Calculated properties

r²SCAN gives cubic NaTl₂RhF₆ [Fm3̄m, cubic] a minimum Rh–F interatomic distance of 1.99 angstrom, a minimum Na–F interatomic distance of 2.25 angstrom and a minimum Tl–F interatomic distance of 3.00 angstrom.
r²SCAN predicts that tetragonal La₂Zn₇Al [P4̄m2, tetragonal] has a hyperbolic spectral bandwidth Δ(ħω) of 0.00 eV and a mean interband ε″ (800–2500 nm) of 33.
r²SCAN gives rhombohedral CuNiF₂ [R3̄m, rhombohedral] a site-averaged Ni spin moment (incl. induced contributions) of 1.96 Bohr magnetons.
r²SCAN predicts that orthorhombic Ca₃Ag₂In₉ [Immm, orthorhombic] has an abs. cross section per particle volume (small sphere in water, 400–700 nm) of 11 μm²/μm³ and an abs. cross section per particle volume (small sphere in water, 700–1350 nm) of 3.4 μm²/μm³.
HSE06 gives trigonal CdTiTeO₆ [P3̄1c, trigonal] a computed Eg^dir of 4.33 eV, a computed E_gap with SO coupling of 3.96 eV and a computed lowest direct energy gap with spin–orbit effects of 4.33 eV.
r²SCAN predicts that FeRuRh2 [P4/mmm] has an EFG Vzz (Fe) of -2.26 ×10²¹ V/m², a quadrupole asymmetry parameter for iron of 0.00, an EFG Vzz (Ru) of -1.75 ×10²¹ V/m², a quadrupole asymmetry parameter for ruthenium of 0.00, a magnitude of CQ(Ru) of 19.5 MHz and a position of the highest-frequency peak in the ruthenium NQR spectrum of 5.84 MHz.
r2SCAN+U gives tetragonal Rb₃V₂Cl₂F₅ [I4/mmm, tetragonal] an E(VB) − E(VB−1) in the spin channel of the valence-band maximum of 0.00 eV.
r²SCAN predicts that hexagonal Ti₃RhPdIn₃ [P6̄, hexagonal] has an unscreened Drude plasma energy of 2.96 eV, a smallest principal Drude plasma energy ħω_p of 2.14 eV, a ħω of the lowest plasmon of 13.11 eV, a plasmonic quality factor −ε1/ε2 at 633 nm of 0.02, a solar energy absorption of an opaque layer of 42 % and a daylight transmission at 10 nm thickness of 22 %.
HSE06 predicts that monoclinic Rb₂ScPuS₄ [P2/m, monoclinic] has a computed energy gap of 2.24 eV.
HSE06 predicts that monoclinic K₂TlRhCl₈ [P2/m, monoclinic] has a computed Eg^dir of 2.48 eV, a computed E_gap with SO coupling of 2.38 eV and a computed lowest direct energy gap with spin–orbit effects of 2.49 eV.
r²SCAN predicts that hexagonal CaPt₂Au₃ [P6/mmm, hexagonal] has a lightness (L*) of 78, a CIELAB red-green coordinate a* of -1, a CIELAB b* of 3 and a chroma C* of 4.
r²SCAN predicts that cubic SrIrSi [P2₁3, cubic] has a DOS at EF of 0.70 per eV per atom.